Calculated properties

transition-state theory on optB88-vdW//r2SCAN+rVV10 gives the reaction O-H* + RuCpEt(CO)2 → O-Ru(C5H5)(CO)2* + C2H6 (RuCpEt(CO)2 = dicarbonyl(cyclopentadienyl)(ethyl)ruthenium) on a-SiO2 with a surface OH coverage of 4.1 per nm² (1.45 nm² supercell, gas pressure 10 Pa) (remark: r2SCAN+rVV10 missed its lab check on sticking probabilities; an approximate top, which may be no true saddle; one patch of a glass that a learned potential made; the slab has a lower form) a log10 of the site-normalised net rate (s⁻¹) at 150 °C, parallel reactions not considered of 1.0, a log10 of the site-normalised net rate (s⁻¹) at 250 °C, parallel reactions not considered of 0.6, a log10 of the site-normalised net rate (s⁻¹) at 350 °C, parallel reactions not considered of 0.4 and a log10 of the site-normalised net rate (s⁻¹) at 450 °C, parallel reactions not considered of 0.2.
transition-state theory on rev-vdW-DF2//r2SCAN+rVV10 gives the reaction Mo(C6H6)2 → Mo(C6H6)* + C6H6 on β-Si3N4(0001) surface terminated with 6.0 OH nm⁻² and 6.0 NH nm⁻² (1.50 nm² supercell, gas pressure 10 Pa) (remark: this method missed its lab check on sticking probabilities; a lower path may exist; a structure isn't fully relaxed; an upper limit; from a constrained structure, not a true saddle; the final products' energy is unknown; the product isn't quite the equation's; the slab has a lower form; with estimated vibrations) a log10 of the site-normalised net rate (s⁻¹) at 150 °C, parallel reactions not considered of -28.9, a log10 of the site-normalised net rate (s⁻¹) at 250 °C, parallel reactions not considered of -23.4, a log10 of the site-normalised net rate (s⁻¹) at 350 °C, parallel reactions not considered of -19.7 and a log10 of the site-normalised net rate (s⁻¹) at 450 °C, parallel reactions not considered of -17.0.
transition-state theory on rev-vdW-DF2//r2SCAN+rVV10 predicts that the reaction Hf(NMe2)4 → C8H23HfN4* + H* (by C-H scission; Hf(NMe2)4 = tetrakis(dimethylamido)hafnium) at a full inhibitor layer of 1-hexyne (bound by BuCCH → C6H9* + ½ H2; 6.3 per nm²) on bare Ru(0001) (1.57 nm² cell, gas at 10 Pa) (remark: not checked against measurements; a surface atom is drawn up, over an unknown barrier; from a constrained structure, not a true saddle; the final products' energy is unknown; with estimated vibrations) has a log10 of the site-normalised net rate (s⁻¹) at 150 °C, parallel reactions not considered of -78.5, a log10 of the site-normalised net rate (s⁻¹) at 250 °C, parallel reactions not considered of -64.8 and a log10 of the site-normalised net rate (s⁻¹) at 350 °C, parallel reactions not considered of -55.4.